Computed values

When O diffusion via vacancies in orthorhombic BaNb2O6 in C222_1 (ion charge: -2, path: the easiest) is calculated with r²SCAN on a learned potential's paths, the migration energy ΔEm is 1.49 eV. We ran r2SCAN meta-GGA on diffusion of O-site F via O vacancies in wurtzite ZnO (charge state +3) (remark: The guest and the vacancy have formal charges of one sign, so they may repel, and be kept together only by the definition; The lowest form's or the saddle's largest moves, in the smaller cell and then in HSE06, add up to over 0.8 Å, so HSE06's value is less sure) and found that its migration barrier within the (0 0 1) plane is 1.28 eV, its peak energy of the highest guest-atom jump is 0.94 eV and its 3D migration energy Em (upper bound) is 1.49 eV. We ran r2SCAN meta-GGA on interstitial Cu diffusion in β-Ga2O3 (charge state +1) and found that its migration energy along [0 1 0] is 0.21 eV, its diffusion barrier in the (2 0 -1) plane (upper limit) is 1.62 eV and its 3D migration energy Em (upper bound) is 1.88 eV. When Sb diffusion via vacancies in SbTe in P-3m1 (path: the easiest) is calculated with r²SCAN+rVV10 on a learned potential's paths, the migration energy ΔEm is 1.69 eV.